Computed values

Compound  Space group  Method  Result
SrAg2AuIn  Imm2  r2SCAN meta-GGA  shortest Ag–Au bond length 2.72 Å; nearest-neighbour Ag–Ag distance 2.81 Å; shortest Ag–In bond length 2.83 Å; shortest Sr–Au bond length 3.31 Å
SrPt2S4  P21/m  r2SCAN meta-GGA  nearest-neighbour S–S distance 2.09 Å; shortest Pt–S bond length 2.32 Å; shortest Sr–S bond length 3.01 Å